compound; case; functional; remark; result
clean GaSb (110); "reaction As(CH3)3(g) → As(CH3)2* + CH3* (dissociative adsorption; As(CH3)2 goes to the Sb atom and CH3 to the Ga atom) at two bonded surface atoms (bare Ga and bare Sb), 1.58 nm² cell"; RPBE//r2SCAN+rVV10; not checked against measurements; "E_ads of the unreacted molecule (negative = bound) -0.12 eV; E(product, best site found) − E(separated reactants) -0.03 eV"
(0001) face of β-Si3N4 bearing 6.0 NH2 and 6.0 NH per 100 Å²; reaction N-H* + ZrCp(NMe2)3 → N-Zr(NMe2)3* + CpH (first ligand exchange), 1.50 nm² cell; r2SCAN+rVV10; not checked against measurements; "binding energy of the reactant to the surface (negative if bound) -0.80 eV; reaction energy from separated reactants to separated products 0.49 eV; reaction energy at the best site found, after byproduct desorption and relative to the separated reactants 0.29 eV; relative energy of the adsorbed product state before desorption (separated reactants = 0) 0.33 eV; desorption energy E_des of the gaseous product 0.16 eV"
α-cristobalite SiO2(101) with 4.9 single silanols per nm²; "reaction O-AlMe(OiPr)* + NH2 → O-AlMe(OCMe2)* + NH3 (hydrogen abstraction by a radical; following O-H* + AlMe2(OiPr) → O-AlMe(OiPr)* + CH4; the grafted Al is bonded to one O and one OH of the surface), 1.63 nm² cell"; rev-vdW-DF2//r2SCAN+rVV10; "not checked against measurements; no other adsorption site was searched"; binding energy of the reactant to the surface (negative if bound) -0.77 eV
hydroxylated (111) surface of bixbyite-type Y2O3, bearing 3.1 bridging OH groups per square nanometre; reaction O-H* + TiCl4 → O-TiCl3* + HCl (first ligand exchange), 1.94 nm² cell; r2SCAN+rVV10; not checked against measurements; "E_ads of the unreacted molecule (negative = bound) -3.20 eV; E(separated products, best site found) − E(separated reactants) -1.97 eV; energy change from separated reactants to products still adsorbed on the surface -2.38 eV"
H-terminated 4H-SiC(11-20); "reaction SiH4(g) + H* → SiH3* + H2(g) (exchange with a surface group; the molecule's Si atom gives one of its own H atoms to the leaving group, and takes the surface's) at a surface Si atom, 1.07 nm² cell"; HSE06-D3(BJ)//r2SCAN+rVV10 with a CCSD(T) cluster correction; not checked against measurements; "binding energy of the reactant to the surface (negative if bound) -0.25 eV; reaction energy from separated reactants to separated products 0.16 eV; relative energy of the adsorbed product state before desorption (separated reactants = 0) 0.15 eV; desorption energy E_des of the gaseous product 0.01 eV"
hydroxylated anatase TiO2(001) with 4.7 terminal OH/nm²; reaction O-H* + TiCp(NMe2)3 → O-Ti(NMe2)3* + CpH (first ligand exchange), 1.28 nm² cell; RPBE//r2SCAN+rVV10; "not checked against measurements; charge probably enters the slab's conduction band, so it's sensitive to the k-mesh and method"; E_ads of the unreacted molecule (negative = bound) 0.36 eV
m-ZrO2(-111) surface, adsorbate-free; reaction Ti(NMe2)4 → Ti(NMe2)3* + NMe2* (dissociative adsorption), 1.33 nm² cell; RPBE//r2SCAN+rVV10; not checked against measurements; "binding energy of the reactant to the surface (negative if bound) 0.73 eV; ΔE from reactants at infinite separation to product 0.58 eV; E_product − E_separated reactants at the lowest-energy site found -0.25 eV"
clean (111) surface of Ag; reaction N2H4 → NHNH2* + H* (dissociative adsorption), 1.15 nm² cell; RPBE//r2SCAN+rVV10; not checked against measurements; "E_ads of the unreacted molecule (negative = bound) -0.03 eV; overall reaction energy, from the separated reactants to the product 1.62 eV; E(product, best site found) − E(separated reactants) 1.40 eV"
Si0.5Ge0.5(100)-2×1 capped with one Cl per dimer atom; etch step (*Si)2(*SiCl)GeCl + Cl(g) → (*Si)(*SiCl)GeCl2 + *Si• (Cl• breaking the Ge-Si back bond, from the Ge side), at a site where one Ge atom starts bonded to Cl at 2.16, Si at 2.40, Si at 2.41, Si at 2.46 Å, 1.22 nm² cell; RPBE//r2SCAN+rVV10; "not checked against measurements; one random arrangement of the alloy; without the halogen atom's spin-orbit coupling"; adsorption energy E_ads prior to reaction, with negative values for exothermic adsorption -0.11 eV
hydroxylated (111) surface of bixbyite-type In2O3, bearing 3.4 bridging OH groups per square nanometre; reaction O-H* + InMe2(OiPr) → O-InMe(OiPr)* + CH4 (first ligand exchange), 1.78 nm² cell; HSE06-D3(BJ)//r2SCAN+rVV10; not checked against measurements; "E_ads of the unreacted molecule (negative = bound) -2.81 eV; reaction energy from separated reactants to separated products -2.38 eV; energy change from separated reactants to products still adsorbed on the surface -2.61 eV; E_des of the gaseous product 0.23 eV"
fluorinated alpha-Al2O3(0001), 10.2 F/nm²; ligand transfer F* + Ga(CH3)3 → CH3* + GaF(CH3)2, which hands CH3 to a top Al atom (originally bonded to 2 O and 2 F), 1.37 nm² cell; rev-vdW-DF2//r2SCAN+rVV10; "not checked against measurements; a ligand has nearly transferred in the adsorbed state; the starting site has a lower form"; adsorption energy E_ads prior to reaction, with negative values for exothermic adsorption -0.83 eV
Ge(100)-2×1 with the dangling bond of every dimer atom saturated by one Br; etch step (*Ge)2(*GeBr)GeBr + NH3(g) → (*Ge)2(*GeBr)Ge(NH2) + HBr(g) (NH3 replacing Br), 1.28 nm² cell; HSE06-D3(BJ)//r2SCAN+rVV10; not checked against measurements; "adsorption energy ΔE_ads of the unreacted species (more negative = more strongly bound) -0.22 eV; reaction energy from separated reactants to separated products 0.88 eV; relative energy of the adsorbed product state (separated reactants = 0) 0.62 eV; desorption energy of the gas-phase product 0.26 eV"
clean zincblende ZnS(110); etch step CH2F2(g) → CH2F (on 1 S) + F (on 1 Zn) (CH2F2 breaking its C-F bond), 1.22 nm² cell; r2SCAN+rVV10; not checked against measurements; "adsorption energy E_ads prior to reaction, with negative values for exothermic adsorption -0.42 eV; reaction energy ΔEr from the isolated reactants to the product 0.06 eV"
(0001) LaF3 surface; ligand transfer F* + AlH(CH3)2 → H* + AlF(CH3)2, which hands H to a top La atom (originally bonded to 9 F), 1.33 nm² cell; RPBE//r2SCAN+rVV10; not checked against measurements; adsorption energy E_ads prior to reaction, with negative values for exothermic adsorption -0.73 eV
slab of Si(111) whose top-layer atoms are each capped with one H; "etch step (*Si)2SiI2 + HI(g) → (*Si)SiI3 + *SiH (HI breaking the Si-Si back bond; once the site has reacted with 1 HI), 1.15 nm² cell"; RPBE//r2SCAN+rVV10; not checked against measurements; "adsorption energy ΔE_ads of the unreacted species (more negative = more strongly bound) 0.05 eV; E(product) − E(separated reactants) at the best site found 0.16 eV"
GaN(0001) with 0.75 ML F (relative to top-layer Ga); ligand transfer F* + SiCl2(CH3)2 → Cl* + SiFCl(CH3)2, which hands Cl to a top Ga atom (originally bonded to 3 N and 3 F), 1.40 nm² cell; r2SCAN+rVV10; "not checked against measurements; other bonds change too; the polar slab has an unscreened field"; "adsorption energy E_ads prior to reaction, with negative values for exothermic adsorption -1.42 eV; reaction energy from the separated reactants to the separated products -0.81 eV; reaction energy with products still adsorbed, relative to the separated reactants -2.15 eV; desorption energy (E_des) of the gas-phase product 1.33 eV"
bare (110) surface of GaAs; etch step PF3(g) → F (on 1 Ga) + PF2 (on 1 As) (PF3 breaking its P-F bond), 1.35 nm² cell; r2SCAN+rVV10; not checked against measurements; "adsorption energy ΔE_ads of the unreacted species (more negative = more strongly bound) -0.54 eV; energy of the product state with respect to the non-interacting reactants -0.15 eV"
bare hexagonal La2O3(0001); ligand transfer O* + Hacac → O-H* + acac*, which hands acac to a top La atom (originally bonded to 6 O), 1.20 nm² cell; rev-vdW-DF2//r2SCAN+rVV10; not checked against measurements; "adsorption energy E_ads prior to reaction, with negative values for exothermic adsorption -0.89 eV; reaction energy ΔEr from the isolated reactants to the product -1.49 eV"
bare (110) surface of In0.5Ga0.5As; "etch step *GaBr + HBr(g) → *GaBr-Br + H (on 1 As), where Br is shared with Ga (HBr splitting its H-Br bond; once the site has reacted with 1 HBr), 1.46 nm² cell"; rev-vdW-DF2//r2SCAN+rVV10; "not checked against measurements; the alloy is an ordered stand-in"; "adsorption energy ΔE_ads of the unreacted species (more negative = more strongly bound) -0.66 eV; energy of the product state with respect to the non-interacting reactants -0.63 eV"
otherwise clean GaP(110); "reaction PH3(g) + Cl* → PH2* + HCl(g) (exchange with a surface group; the molecule's H atom bonds to the surface group's Cl atom, and the rest of the molecule stays on the surface) at a surface Ga atom, a neighbouring P bears H, 1.25 nm² cell"; rev-vdW-DF2//r2SCAN+rVV10; not checked against measurements; "binding energy of the reactant to the surface (negative if bound) -1.01 eV; reaction energy from separated reactants to separated products 0.92 eV; relative energy of the adsorbed product state before desorption (separated reactants = 0) 0.54 eV; desorption energy E_des of the gaseous product 0.38 eV"
bare A face of InP(111) reconstructed with 2×2 periodicity; "reaction In(CH3)3(g) → In(CH3)2* + CH3* (dissociative adsorption; In(CH3)2 goes to the P atom and CH3 to the In atom) at two bonded surface atoms (bare In and bare P), 1.80 nm² cell"; RPBE//r2SCAN+rVV10; not checked against measurements; "E_ads of the unreacted molecule (negative = bound) 0.12 eV; overall reaction energy, from the separated reactants to the product -0.51 eV"
pristine (010) facet of β-phase Ga2O3; etch step CH2F2(g) → CH2F (on 1 O) + F (on 2 Ga), with the surface's O-Ga formed (CH2F2 breaking its C-F bond), 1.37 nm² cell; RPBE//r2SCAN+rVV10; "not checked against measurements; the surface is metastable, as it has a lower form"; "adsorption energy ΔE_ads of the unreacted species (more negative = more strongly bound) 0.01 eV; energy of the product state with respect to the non-interacting reactants -1.39 eV"
amorphous AlOF; ligand transfer F* + Zn(C2H5)2 → C2H5* + ZnF(C2H5), which hands C2H5 to a top Al atom (originally bonded to 4 F and 2 O), 1.39 nm² cell; ωB97M-V//r2SCAN+rVV10; "not checked against measurements; one site of one small amorphous model; the starting site has a lower form"; "adsorption energy E_ads prior to reaction, with negative values for exothermic adsorption -0.78 eV; reaction energy with products still adsorbed, relative to the separated reactants -0.11 eV; net reaction energy including product desorption, relative to the separated reactants, for the lowest-energy surface form found 1.02 eV"
hydroxylated monoclinic HfO2(-111), with 2.3 terminal OH and 2.3 bridging OH per nm²; "reaction O-SiH2(NHtBu)* + H2O → O-SiH2(OH)* + tBuNH2 (co-reactant's ligand exchange; following O-H* + SiH2(NHtBu)2 → O-SiH2(NHtBu)* + tBuNH2; the grafted Si is bonded to two O of the surface), 1.31 nm² cell"; HSE06-D3(BJ)//r2SCAN+rVV10; not checked against measurements; "E_ads of the unreacted molecule (negative = bound) -1.30 eV; E(separated products, best site found) − E(separated reactants) -0.32 eV"
Cl-covered Ge(001)-2×1; "reaction AsH3(g) + Cl* → AsH2* + HCl(g) (exchange with a surface group; the two bonds swap partners) at a surface Sn atom next to Ge, 2.56 nm² cell"; ωB97M-V//r2SCAN+rVV10 with a CCSD(T) cluster correction; not checked against measurements; "E_ads of the unreacted molecule (negative = bound) -0.24 eV; reaction energy from separated reactants to separated products -0.19 eV; energy change from separated reactants to products still adsorbed on the surface -0.28 eV; E_des of the gaseous product 0.10 eV"
clean C(100)-(2×1) diamond with symmetric dimers; etch step XeF2(g) → F (on 1 C) + XeF (on 1 C) (XeF2 breaking its Xe-F bond), 1.01 nm² cell; HSE06-D3(BJ)//r2SCAN+rVV10; "not checked against measurements; r2SCAN+rVV10's magnetism here may be an artefact"; "adsorption energy ΔE_ads of the unreacted species (more negative = more strongly bound) -0.32 eV; energy of the product state with respect to the non-interacting reactants -2.81 eV"
HfF4(100); ligand transfer F* + BF2Cl → Cl* + BF3, which hands Cl to a top Hf atom (originally bonded to 6 F), 1.52 nm² cell; ωB97M-V//r2SCAN+rVV10; not checked against measurements; "adsorption energy E_ads prior to reaction, with negative values for exothermic adsorption -0.84 eV; reaction energy from the separated reactants to the separated products -0.42 eV; reaction energy with products still adsorbed, relative to the separated reactants -0.72 eV; desorption energy (E_des) of the gas-phase product 0.30 eV"
clean (111) surface of Pt; reaction CCTBA → CO* + C11H10Co2O5* (dissociative adsorption), 1.07 nm² cell; RPBE//r2SCAN+rVV10; "not checked against measurements; its electronic state is in doubt"; "E_ads of the unreacted molecule (negative = bound) 0.15 eV; overall reaction energy, from the separated reactants to the product -0.08 eV; E(product, best site found) − E(separated reactants) -1.39 eV"
amorphous Si2N2O terminated with 1.7 NH2, 3.4 OH and 3.4 NH groups per nm²; "etch step (*NH)(*O)Si(OH)2 + H2O(g) → (*O)Si(OH)3 + *NH2 (H2O breaking the Si-N back bond, with a neighbouring group of the surface as the proton's relay; once the site has reacted with 1 H2O), at the Si that starts bonded to O at 1.62, O at 1.63, O at 1.66 and N at 1.71 Å, whose 1.71 Å bond breaks, 1.18 nm² cell"; HSE06-D3(BJ)//r2SCAN+rVV10; "not checked against measurements; one patch of a glass that a learned potential made; one site of one small amorphous model; the surface is metastable, as it has a lower form"; "adsorption energy ΔE_ads of the unreacted species (more negative = more strongly bound) -0.73 eV; E(product) − E(separated reactants) at the best site found 0.82 eV"
(110) ZnF2 surface; ligand transfer F* + SiCl(CH3)3 → Cl* + SiF(CH3)3, which hands Cl to a top Zn atom (originally bonded to 5 F), 1.65 nm² cell; RPBE//r2SCAN+rVV10; not checked against measurements; "adsorption energy E_ads prior to reaction, with negative values for exothermic adsorption 0.14 eV; reaction energy from the separated reactants to the separated products -0.29 eV; reaction energy with products still adsorbed, relative to the separated reactants 0.15 eV; desorption energy (E_des) of the gas-phase product -0.44 eV; net reaction energy including product desorption, relative to the separated reactants, for the lowest-energy surface form found -0.43 eV"
clean GaAs (110); "reaction PH3(g) → PH2* + H* (dissociative adsorption; PH2 goes to the Ga atom and H to the Sb atom) at two bonded surface atoms (bare Ga and bare Sb), 1.35 nm² cell"; rev-vdW-DF2//r2SCAN+rVV10; not checked against measurements; "E_ads of the unreacted molecule (negative = bound) -0.64 eV; overall reaction energy, from the separated reactants to the product 0.17 eV"
bare MgO(100) surface; ligand transfer O* + Hacnac → O-H* + acnac* (acnac = 4-iminopent-2-en-2-olate), which hands acnac to a top Mg atom (originally bonded to 5 O), 1.41 nm² cell; RPBE//r2SCAN+rVV10; not checked against measurements; "adsorption energy E_ads prior to reaction, with negative values for exothermic adsorption 0.07 eV; reaction energy relative to the separated reactants, surface in its most stable configuration found 0.16 eV"